Computed values

Calculations on Ni1 Ru2 Sc3 (space group No. 123) with MACE-MPA-0 (machine-learned potential) yield a bulk modulus of 130 GPa.
With PET-OMAD-S (machine-learned potential), we obtain for Ba2 Ge1 Mg2 Pb1 (space group No. 74) a bulk modulus of 29 GPa.
Calculations on Au2 Rh1 Zn3 (space group No. 123) with r²SCAN yield a bulk modulus of 148 GPa.
Calculations on N4 Pb3 Si1 Ti8 (space group No. 166) with PBEsol yield a bulk modulus of 143 GPa.
Calculations on Au1 Ga1 Zr4 (space group No. 124) with PET-OMat-S (machine-learned potential) yield a bulk modulus of 103 GPa.
Calculations on B2 Co1 Fe1 La1 (space group No. 119) with MACE-MPA-0 (machine-learned potential) yield a bulk modulus of 115 GPa.
With PET-OMat-S (machine-learned potential), we obtain for Ni12Sn3Sb (space group P4/mmm) a bulk modulus of 164 GPa.
With SevenNet-l3i5 (machine-learned potential), we obtain for ZrSi2 (space group P21/m) a bulk modulus of 128 GPa.
With PBEsol, we obtain for Y3SnTe2 (space group Immm) a bulk modulus of 63 GPa.
With MACE-MPA-0 (machine-learned potential), we obtain for Cu1 Pt2 Y1 (space group No. 139) a bulk modulus of 143 GPa.
With MEAM (force field), we obtain for Co4 Fe1 Ni3 (space group No. 160) a bulk modulus of 211 GPa.
Calculations on MgNi6As3P (space group P-6m2) with MACE-MPA-0 (machine-learned potential) yield a bulk modulus of 138 GPa.
Calculations on bcc elemental lithium with PBEsol yield a bulk modulus of 14 GPa. As measured, it has a bulk modulus of 11.8 GPa (298 K, isothermal).
Calculations on ordered RbAl0.5Ga0.5Se1.5S0.5 (space group No. 1) with r²SCAN yield a bulk modulus of 16 GPa.
With MACE-MPA-0 (machine-learned potential), we obtain for Fe1 Pb1 Rh4 Sn1 Zn1 (space group No. 119) a bulk modulus of 160 GPa.
With PET-MAD-S 1.6 (machine-learned potential), we obtain for ordered SnAs0.8P0.2 (space group No. 139) a bulk modulus of 69 GPa.